Computed values

According to PBE+D3(BJ), Ca3CdO4 (Cmmm) (-1.5% uniaxial strain along [100]) has an average electronic part of the relative permittivity of 4.220 and a long-wavelength refractive index n∞ averaged over polarisation directions of 2.054. According to PBE+D3(BJ), monoclinic InGaO3 (C2/m) has a calculated lowest direct band-gap energy E_dir of 1.784 eV. As measured, it has a band gap of 3.3 eV (β-Ga2O3 type, approximate).